First-principles data

The reaction P-O + H2S → P-SH + H-O of one molecule with one P-O bond in Si28B6P4O75 glass (a borophosphosilicate with Si, B and P in the atomic proportions 14:3:2) (pre-reactive complex at a 1.56 Å bond chosen as representative, in a 134° P–O–Si bridge, with 4 O on the attacked P and 1 P + 1 Si on the leaving O) was studied in r2SCAN+rVV10 (remark: the glass is a bond-switching model), where its P–O distance (attacked atom to leaving atom) equals 1.55 Å, its distance between the attacked P and the S of the molecule equals 3.52 Å, its distance between the attacking molecule's sulfur and the transferring hydrogen equals 1.35 Å and its internuclear distance r from the migrating H to the leaving-group O equals 3.29 Å.